First-principles data

- AlSiTe (R-3m, No. 166), temperature: 300, carriers: electrons, doping: 19: DFT-r2SCAN mobility of electrons at 300 K by AMSET along the second-best axis 131 cm²/(V s), share of polar phonons in the pure crystal's scattering of electrons at 300 K 64 %, rate at which polar phonons scatter electrons in the pure crystal at 300 K 13.1 per ps, mobility with 10¹⁹ electrons per cm³ at 300 K by AMSET 66 cm²/(V s), conductivity with 10¹⁹ electrons per cm³ at 300 K by AMSET 106 S/cm, peak power factor with electrons at 300 K by AMSET along the best axis 62.0 μW/(cm K²)